Task: estimate the PBEsol result for SrLaPd4Ge4 (P4/mmm) (1 + 1 superlattice).
Answer: density of states N(E) averaged over approximately EF ± 0.4 eV 0.592 states/eV per atom

Task: estimate the optB86b-vdW result for trigonal In3GaTeSeS2 (#156) ((1,1) superlattice) (remark: doubtful: it includes the strain energy of another functional's geometry).
Answer: formation energy from the elements -0.49 eV/atom

Q: What does LDA give for a sheet of GeSb2S4 (remark: doubtful)?
A: The IP is 6.00 eV.

Q: What does vdW-DF give for a sheet of WSeTe (two stacked monolayers, same orientation, tellurium over hollow sites) (remark: doubtful)?
A: The IP is 5.59 eV.

Q: What does LDA give for a sheet of PtSe2 (two layers, turned 180°, Se over a deeper Se) (remark: doubtful)?
A: The IP is 5.12 eV.

Task: estimate the WC result for PtPdSi (I-4m2).
Answer: cell volume per atom 15.4 Å^3/atom

Task: estimate the PBEsol result for monoclinic CdMg3Se4 (#8).
Answer: formation energy from the elements -1.05 eV/atom

Task: estimate the PW91 result for Ni2MnIn (Fm-3m).
Answer: total magnetic moment per atom 1.03 μB/atom
In the lab, Ni2MnIn (Fm-3m) shows a saturation moment per atom of 1.11 μB (L2_1).

Q: What does r2SCAN give for FeMo (Pm-3m) (1 + 1 superlattice)?
A: The density of states N(E) averaged over approximately EF ± 0.4 eV is 0.646 states/eV per atom, the spin polarisation in the vicinity of the Fermi level is 26.08 % and the maximum site-projected spin moment is 2.829 Bohr magnetons.

Q: What does PBE0@PBE give for trigonal AlBNP (#156)?
A: The calculated VBM–CBM gap is 2.75 eV.

Task: estimate the optB88-vdW result for tetragonal Zr2Ta2C2PN (#123) ((2,2) superlattice).
Answer: density of states N(E) averaged over approximately EF ± 0.4 eV 0.343 states/eV per atom

Q: What does PBE+D3 give for a sheet of BiSbSe2Te (2L, parallel, top-layer Se over bottom-layer Te)?
A: The calculated direct band gap is 0.607 eV.